r2SCAN+rVV10 run on SiO2 (amorphous, surface OH: 4.1 nm⁻²), band of the symmetric C-H stretch of CH3 bonded to N (2 modes per cell) at the reacting site before the step O-H* + (O)2Hf(NEtMe)2* → (O)3Hf(NEtMe)* + HNEtMe (earlier: Hf(NEtMe)4 binds at O-H and loses NEtMe as HNEtMe, then the grafted group loses NEtMe as HNEtMe to another O-H), 1.5 nm² supercell (remark: one small patch, and a learned potential made the glass) finished: average length of the stretching bonds = 1.099 Å, axial component of the bond's Cartesian interatomic force constant = 28.1 eV/Å²